Calculated properties

Q: What does PBEsol ΔSCF on r²SCAN geometries give for the N–vacancy complex (N_Se–V_Se) in 2H-WSe2 (space group P63/mmc, No. 194) (2H polytype, at the measured lattice, charge +1, atom: Se with 3 W at 2.50 to 2.55 Å, 3.2 Å from the defect) (remark: such values missed their lab check, which had only other elements)?
A: The Se 3d XPS chemical shift relative to the defect-free host is 0.46 eV.

Task: estimate the r²SCAN ΔSCF result for the Se–O complex (Se_Si–O_i) in c-Si (charge 0, atom: Se with 4 Si at 2.43 to 2.62 Å and 1 O at 2.91 Å, part of the defect) (remark: such values missed their lab check, which had only other elements; one k-point can split like atoms by about 0.3 eV; less sure, as charge may have moved towards the hole).
Answer: Se 3d XPS chemical shift vs. Se on the Si site (q = 0) -0.06 eV and final-state relaxation contribution to the Se 3d BE shift (reference: Se on the Si sublattice at charge 0) 0.05 eV

Q: What does PBEsol ΔSCF on r²SCAN geometries give for Se on N's site in beta-Si3N4 (space group P63/m) (charge -3, on the N site with 3 Si at 1.73 to 1.74 Å, atom: Se with 5 Si at 2.30 to 2.90 Å and 6 N at 2.67 to 2.93 Å, part of the defect) (remark: such values missed their lab check, which had only other elements)?
A: The Se 3d XPS chemical shift vs. Se on the N site (q = +1) is -4.44 eV.

Q: What does r²SCAN ΔSCF on HSE06+D3(BJ) geometries give for a Se atom (bonded to 3 W at 2.49 to 2.54 Å; 3.1 Å from the defect's centre; 1.7 Å into the monolayer WSe2 from the interface) at a Se vacancy (charge 0; 1.6 Å into the monolayer WSe2 from the interface) in a stack of non-crystalline HfO2 on top of a single WSe2 monolayer (remark: atoms' shifts narrowly missed their lab check; one small model of the interface)?
A: The change in the same atom's Se 3d binding energy on introducing the defect is -0.02 eV.